Calculated properties

With DFT (PBE), we obtain for K2HgO2 [I4/mmm] (no spin) an E_f of -1.09 eV per atom.